Simulation summary

| formula | symmetry | theory | principal component of the electric field gradient at the potassium site [×10²¹ V/m²] | η<sub>Q</sub>(K) | K NQCC (absolute value) [MHz] | highest K NQR frequency [MHz] |
|---|---|---|---|---|---|---|
| monoclinic F<sub>8</sub>K<sub>2</sub>Ni<sub>3</sub> | #12 | r2SCAN+U | -2.90 | 0.39 | 4.23 | 2.17 |